DFT (r2SCAN) gives AlIn2Ir2NiZr3 in No. 38 a CIE L* of 78, a colour parameter a* of -1, a CIELAB yellow-blue coordinate b* of 1 and a colour coordinate C* (CIELAB) of 2.